DFT results

Crystal; Space group; System; Theory; Remark; Result
amorphous In-Ga oxide (In:Ga = 2:1); -; "Ga atom (bonded to 5 O; 3.72 Å from the defect) at an O vacancy with one H 2.8 Å away (charge -1; as H on metal; the missing O was bonded to 2 In and 2 Ga; the metals nearest to the vacant site are In at 1.8 Å, Ga at 1.9 Å, In at 2.2 Å, Ga at 2.5 Å and Ga at 3.6 Å)"; LAK on r2SCAN geometries; "such values missed their lab check; a learned potential made the glass; metals trap two of the electrons, and in HSE06 such forms are almost never as stable as charge +1; includes a lasting rearrangement of the glass"; quadrupole coupling C_Q of ⁷¹Ga -5.6 MHz
ordered Hf0.5Zr0.5O2; Pc; oxygen divacancy, O site with Hf×2, Zr×1 at ⟨d⟩ = 2.11 Å plus O site with Hf×2, Zr×2 at ⟨d⟩ = 2.19 Å, spin moment 1 μB at q = +3, 0 μB at q = +2, metastable configuration for q = +3; HSE06 + one-dimensional multiphonon theory; "one charge is never the lowest (negative U); the pair isn't bound at some charges; from an extrapolated curve; other routes probably dominate; such values missed their lab check badly, and real capture can be far faster"; "direct multiphonon capture cross-section at 300 K (electron capture at charge +3) 3.5e-17 cm²; direct multiphonon capture cross-section at 150 K (electron capture at charge +3) 1.5e-17 cm²; direct multiphonon capture cross-section at 450 K (electron capture at charge +3) 9.8e-17 cm²; direct multiphonon capture coefficient at 300 K (electron capture at charge +3) 3e-10 cm³/s; activation energy of the capture cross-section near 300 K (electron capture at charge +3) 0.06 eV"
hexagonal Os; P6_3/mmc; interstitial C (C_{i}) diffusion, ∥ [001], fastest axis; PBEsol + harmonic transition-state theory on rescaled r2SCAN geometries and vibrations; the same calculation in r2SCAN missed its lab check on diffusivities; "log10 of the diffusivity in m²/s (100 °C) -27.2; log10 of the diffusivity in m²/s (400 °C) -17.9; log10 of the diffusivity in m²/s (800 °C) -13.6; activation energy of diffusion (Arrhenius slope at 400 °C) 1.55 eV; log10 of the diffusion prefactor D0 in m²/s (400 °C) -6.3"
ferroelectric LiNbO3; -; Br-for-O substitution, using elemental reference phases for the atomic chemical potentials; HSE06; "an unsure finite-size correction; a lower state may be missing; not checked against measurements"; formation energy with Fermi level at valence band top (charge +7) -8.72 eV
Ga-Zn-O in the amorphous phase (Ga:Zn at. ratio 1:2); -; "11 O atoms (those within 4 Å of the defect) at interstitial H (charge -1; as H on metal; nearest metals Zn at 1.7 Å, Ga at 1.7 Å, Ga at 2.7 Å, Zn at 2.8 Å and Zn at 3.1 Å)"; r2SCAN; "not checked against measurements; a learned potential made the glass; usually not the lowest form at this charge; without the cell's charged background, about 0.2 eV higher per unit of positive charge"; mean initial-state O 1s binding-energy shift (relative to the same atoms without the defect) -0.08 eV
In-Zn-O in the amorphous phase (In:Zn at. ratio 1:1); -; "In atom (with a share of the trapped electrons; neighbours O at 2.14, 2.15 and 2.20 Å; nearest metal Zn at 2.71 Å; 1.45 Å from the defect) at an O vacancy (charge 0; the missing O was bonded to 1 In and 3 Zn; nearest metals In at 1.5 Å, Zn at 1.9 Å, Zn at 2.2 Å, Zn at 2.9 Å and Zn at 3.3 Å)"; r2SCAN; "not checked against measurements; a learned potential made the glass; with the core hole its sign may differ"; "initial-state In 1s binding-energy shift (relative to its element's mean in the defect-free film) 0.32 eV; initial-state In 1s binding-energy shift (relative to the same atom without the defect) 0.37 eV"
MgO; Fm-3m; Ga on Mg's site next to Sc on Mg's site, in its lowest form at each charge; HSE06; "the pair may not be bound; not checked against measurements"; "transition level above valence band (+2/0) 5.15 eV; pressure coefficient of the transition level's height above the valence band (+2/0) 30 meV/GPa; pressure coefficient of the transition level's depth below the conduction band (+2/0) 34 meV/GPa"
orthorhombic SiTi; Pnma; Co diffusing by the vacancy mechanism, Ti-site substitution plus Ti vacancy, b < c < a cell convention; r2SCAN; "not checked against measurements; activation energies built on it missed their lab check"; "migration barrier (along [010]) 3.21 eV; upper bound on the migration barrier (in all three dimensions) 3.68 eV; top of the highest hop in which the guest moves (above the lowest guest-vacancy pair) 1.23 eV"